Simulation summary

compound, space group, functional, result, lab value
A15 V3Sb, -, LAK, calculated band gap 0.00 eV, "band gap = 0 eV (A15, a metal, no gap)"
titanium dicarbide (TiC2), "P6/mmm, No. 191", r2SCAN, DOS within ~0.2 eV of EF 0.262 states/eV per atom; ⟨vF⟩ 5.778 10⁵ m/s, -